* Ru(0001), with a full layer of H in fcc hollows, F atom (bonded to Ru of the surface; F-surface Ru 2.10 Å) of reacted ClF3 (split into ClF2 (on Ru) and F (on Ru)), coverage 0.99 per nm²: RPBE ΔSCF on r2SCAN+rVV10 geometries (remark: not checked against measurements; other products may be lower) chemical shift ΔE_b of the F 1s photoelectron line against its mean position for the different Cl-bonded F atoms in ClF3 vapour, on adding the substrate's work function before adsorption -5.62 eV
* Si(111), with one CH3 on each top Si atom, F atom (bonded to Si of the surface) of reacted BF3 (split into CH3BF2 (with CH3 from the slab, with no bond to the surface) and F (on Si)), coverage 0.87 per nm²: HSE06 ΔSCF on r2SCAN+rVV10 geometries (remark: not checked against measurements; other products may be lower) F 1s binding energy minus that of F bonded to B in gaseous BF3 -5.27 eV
* alpha-quartz silicon(IV) oxide, F–As complex (F(i)–As(Si)), charge 0, atom: F with 1 As at 1.77 Å, part of the defect: PBEsol ΔSCF on r2SCAN geometries (remark: such values missed their lab check, which had only other elements) F 1s core-level shift with respect to F_O in the +1 charge state -5.21 eV
* β-Si3N4(0001) with 6.0 NH2 and 6.0 NH per nm², F atom (no bond to the surface; accepting 4 H bonds from N) of reacted XeF2 (split into Xe (with no bond to the surface), F (with no bond to the surface) and F (on Si)), coverage 0.67 per nm²: HSE06 ΔSCF on r2SCAN+rVV10 geometries (remark: not checked against measurements; other products may be lower) F 1s binding energy minus that of F bonded to Xe in gaseous XeF2 -6.02 eV
* hydroxyl-covered monoclinic HfO2(-111) with OH densities of 2.3 nm⁻² (terminal) and 2.3 nm⁻² (bridging), F atom (bonded to H, and to Hf of the surface; donating an H bond to O) of intact adsorbed HF, areal coverage of 0.76 per square nanometer: HSE06 ΔSCF on r2SCAN+rVV10 geometries (remark: not checked against measurements; at best metastable, as a reacted form is lower) F 1s binding energy minus that of F bonded to H in gaseous HF -2.63 eV
* clean GaN(10-10) surface, F atom (bonded to Ga of the surface) of reacted HF (split into F (on Ga) and H (on N)), areal coverage of 1.01 per square nanometer: PBEsol ΔSCF on r2SCAN+rVV10 geometries (remark: not checked against measurements; other products may be lower) F 1s binding energy minus that of F bonded to H in gaseous HF -5.56 eV
* clean Cu(111), F atom (bonded to Ta; F-Ta 1.84 Å) of intact adsorbed TaF5, areal coverage of 1.14 per square nanometer: RPBE ΔSCF on r2SCAN+rVV10 geometries (remark: not checked against measurements; a charge-transfer final state, so the main line may lie higher) F 1s BE shift (adsorbate-free surface's work function added, ref. Ta-bound F in TaF5 gas, 1.84 Å from its non-H neighbor) -3.02 eV
* clean NiAl(110) surface, F atom (bonded to W, and to Al of the surface; F-W 2.07 Å, F-surface Al 1.86 Å; one of 2 alike) of intact adsorbed WF6, areal coverage of 1.08 per square nanometer: r2SCAN ΔSCF on r2SCAN+rVV10 geometries (remark: not checked against measurements; partly dissociated, with a bond stretched by over 18%; may be in another magnetic state; at best metastable, as a reacted form is lower) F 1s binding energy plus the adsorbate-free surface's work function minus the 1s binding energy of F bonded to W in gaseous WF6 -3.42 eV, initial-state contribution to the F 1s core-level shift relative to F bonded to W in gas-phase WF6, with the work function of the adsorbate-free surface added -0.79 eV, F 1s final-state shift (screening part only) vs. W-bonded F in WF6(g), after adding the adsorbate-free surface work function -2.63 eV
* amorphous Al2O3 with 7.2 F per nm², F atom (bonded to C; one of 2 alike) of intact adsorbed CHF3, coverage 0.90 per nm²: r2SCAN ΔSCF on r2SCAN+rVV10 geometries (remark: not checked against measurements; one small patch, and a learned potential made the glass; the surface is metastable, as it has a lower form) F 1s binding energy minus that of F bonded to C in gaseous CHF3 0.74 eV, initial-state contribution to the F 1s core-level shift relative to F bonded to C in gas-phase CHF3 1.54 eV, F 1s BE shift due to final-state effects, referenced to F bound to C in CHF3 vapor -0.80 eV
* bare RuAl(110), F atom (bonded to Mo) of intact adsorbed MoF6, coverage 1.00 per nm²: r2SCAN ΔSCF on r2SCAN+rVV10 geometries (remark: not checked against measurements; partly dissociated, with a bond stretched by over 18%; at best metastable, as a reacted form is lower) F 1s binding energy plus the adsorbate-free surface's work function minus the 1s binding energy of F bonded to Mo in gaseous MoF6 -5.34 eV, initial-state contribution to the F 1s core-level shift relative to F bonded to Mo in gas-phase MoF6, with the work function of the adsorbate-free surface added -2.65 eV, F 1s final-state shift (screening part only) vs. Mo-bonded F in MoF6(g), after adding the adsorbate-free surface work function -2.69 eV
* clean TiN(100) surface, F atom (in C4F5; bonded to C; one of 4 alike) of reacted hexafluorobutadiene (split into C4F5 (on Ti) and F (on Ti)), areal coverage of 0.86 per square nanometer: PBEsol ΔSCF on r2SCAN+rVV10 geometries (remark: not checked against measurements; other products may be lower; the hole is probably overscreened in this small cell; a charge-transfer final state, so the main line may lie higher) F 1s BE shift (adsorbate-free surface's work function added, ref. C-bound F in C4F6 gas, 1.31 Å from its non-H neighbor) -3.34 eV
* beta-gallium sesquioxide, vacancy–F complex (V(Ga)–F(O)), charge -2, on the Ga site with 4 O at 1.84 to 1.87 Å, the Ga site with 4 O at 1.84 to 1.87 Å, the Ga site with 4 O at 1.84 to 1.87 Å and the O site with 3 Ga at 1.84 to 1.94 Å, atom: F with 2 Ga at 1.96 Å and 1 O at 2.55 Å, part of the defect: HSE06 ΔSCF on r2SCAN geometries (remark: such values missed their lab check, which had only other elements) F 1s core-level shift with respect to F_O in the +1 charge state -1.97 eV
* NH2-terminated AlN(0001) with NH3 replacing NH2 on one in four of the top Al atoms, F atom (bonded to B; accepting 2 H bonds from N; one of 3 alike) of intact adsorbed BF3, areal coverage of 1.00 per square nanometer: r2SCAN ΔSCF on r2SCAN+rVV10 geometries (remark: not checked against measurements; the slab has an unscreened polarization field) F 1s binding energy minus that of F bonded to B in gaseous BF3 -4.98 eV, initial-state contribution to the F 1s core-level shift relative to F bonded to B in gas-phase BF3 -3.08 eV, F 1s BE shift due to final-state effects, referenced to F bound to B in BF3 vapor -1.90 eV
* clean Rh(111), F atom (bonded to Mo, and to Rh of the surface; one of 4 alike) of intact adsorbed MoF6, areal coverage of 1.01 per square nanometer: RPBE ΔSCF on r2SCAN+rVV10 geometries (remark: not checked against measurements) F 1s binding energy plus the adsorbate-free surface's work function minus the 1s binding energy of F bonded to Mo in gaseous MoF6 -4.84 eV
* fluorite calcium difluoride, F-site vacancy (V(F)), charge +1, atom: F with 4 Ca at 2.30 to 2.50 Å, 2.5 Å from the defect: r2SCAN ΔSCF (remark: such values missed their lab check, which had only other elements) E_B(F 1s) − E_B(F 1s, perfect crystal) 0.67 eV, initial-state contribution to the F 1s core-level shift relative to the perfect crystal 0.70 eV, core-hole screening component of the fluorine 1s XPS chemical shift vs. the defect-free crystal -0.03 eV
* H-terminated Si0.5Ge0.5(100)-(2×1) (one H per dimer atom), F atom (in F2Si; bonded to Si; one of 2 alike) of reacted SiF2 (inserted into a surface Ge-Si bond), areal coverage of 0.82 per square nanometer: HSE06 ΔSCF on r2SCAN+rVV10 geometries (remark: not checked against measurements; one random arrangement of the alloy; other products may be lower) F 1s binding energy minus that of F bonded to Si in gaseous SiF2 -2.45 eV
* clean (001)-oriented C54 TiSi2 surface, F atom (bonded to Ti of the surface; one of 3 alike) of reacted ClF3 (split into Cl (on Ti) and 3 × F (on Ti)), areal coverage of 0.64 per square nanometer: r2SCAN ΔSCF on r2SCAN+rVV10 geometries (remark: not checked against measurements; the thin slab distorts; the surface is metastable, as it has a lower form; other products may be lower) chemical shift ΔE_b of the F 1s photoelectron line against its mean position for the different Cl-bonded F atoms in ClF3 vapour, on adding the substrate's work function before adsorption -5.71 eV, initial-state part of the F 1s shift (relative to F bonded to Cl in gaseous ClF3, the mean over its unlike such atoms, after adding the adsorbate-free surface's work function) -2.87 eV, final-state (screening) part of the F 1s shift (relative to F bonded to Cl in gaseous ClF3, the mean over its unlike such atoms, after adding the adsorbate-free surface's work function) -2.84 eV
* clean Mo(110), F atom (bonded to Si) of intact adsorbed SiF4, areal coverage of 0.89 per square nanometer: r2SCAN ΔSCF on r2SCAN+rVV10 geometries (remark: not checked against measurements; at best metastable, as a reacted form is lower) F 1s binding energy plus the adsorbate-free surface's work function minus the 1s binding energy of F bonded to Si in gaseous SiF4 -4.01 eV, initial-state contribution to the F 1s core-level shift relative to F bonded to Si in gas-phase SiF4, with the work function of the adsorbate-free surface added -1.33 eV, F 1s final-state shift (screening part only) vs. Si-bonded F in SiF4(g), after adding the adsorbate-free surface work function -2.68 eV
* adsorbate-free (111) surface of CoSi2 with Si/Co/Si as its top three atomic layers, F atom (bonded to Si of the surface; one of 3 alike) of reacted SF4 (split into FS (on Co and Si) and 3 × F (on Si)), areal coverage of 0.91 per square nanometer: r2SCAN ΔSCF on r2SCAN+rVV10 geometries (remark: not checked against measurements; other products may be lower) chemical shift ΔE_b of the F 1s photoelectron line against its mean position for the different S-bonded F atoms in SF4 vapour, on adding the substrate's work function before adsorption -3.84 eV, initial-state part of the F 1s shift (relative to F bonded to S in gaseous SF4, the mean over its unlike such atoms, after adding the adsorbate-free surface's work function) -1.26 eV, final-state (screening) part of the F 1s shift (relative to F bonded to S in gaseous SF4, the mean over its unlike such atoms, after adding the adsorbate-free surface's work function) -2.58 eV
* clean NiSi(010) slab (Miller indices referred to the Pnma cell with b shortest), F atom (bonded to Si of the surface) of reacted SiMe3F (split into C3H9Si (on Si) and F (on Si)), areal coverage of 0.89 per square nanometer: r2SCAN ΔSCF on r2SCAN+rVV10 geometries (remark: not checked against measurements; the thin slab distorts; the surface is metastable, as it has a lower form; other products may be lower) core-level F 1s binding-energy shift (relative to F bonded to Si in gaseous SiMe3F, after adding the adsorbate-free surface's work function) -1.99 eV, initial-state part of the F 1s shift (relative to F bonded to Si in gaseous SiMe3F, after adding the adsorbate-free surface's work function) 0.96 eV, final-state (screening) part of the F 1s shift (relative to F bonded to Si in gaseous SiMe3F, after adding the adsorbate-free surface's work function) -2.95 eV
* indium gallium zinc oxide [No. 10], F–F complex (F(i)–F(i)), Ga and Zn ordered in rows, charge 0, on the O site with 2 Ga at 1.89 to 1.90 Å and 2 Zn at 1.99 to 2.34 Å, atom: F with 1 Ga at 1.90 Å, 2 Zn at 1.93 to 2.38 Å and 1 F at 2.42 Å, part of the defect: PBEsol ΔSCF on r2SCAN geometries (remark: such values missed their lab check, which had only other elements) F 1s core-level shift with respect to F_O in the +1 charge state -0.92 eV